BiSc(BO3)2 [R-3, rhombohedral], Ni_Sc by r2SCAN with HSE06 band edges -> zero-phonon line for electron capture in charge state 0 4.06 eV, E_rel (e⁻ capture at q = 0) 1.05 eV, average vibrational quantum for electron capture by a centre of charge 0 74 meV, lower bound on the Huang–Rhys factor S for electron capture in charge state 0 14.3, classical nonradiative multiphonon (NMP) barrier for electron capture in charge state 0 2.15 eV, emission peak energy for radiative electron capture in charge state 0 3.01 eV
Ruddlesden-Popper Ba2ZrO4 [I4/mmm, tetragonal], (1 0 1) slab, outermost layer a half layer of O, subsurface Ba, from the bulk band edges by r²SCAN -> conduction band minimum below the vacuum level 0.7 eV
ScSbSe3 [P2_1/m, monoclinic], F_Se, 2e site (0.09, 0.25, 0.83) by HSE -> (0/+) thermodynamic transition level above the valence band edge 0.60 eV, (0/+) thermodynamic transition level below the conduction band edge 0.53 eV, (-/0) thermodynamic transition level above the valence band edge 1.13 eV, (-/0) thermodynamic transition level below the conduction band edge 0.01 eV
Bi3ScSe6 [P21/m], (10-1) surface, ending in Bi (out of BiSe) over Se (out of BiSe) and Se by r2SCAN+rVV10 -> E_surf 0.3 J m-2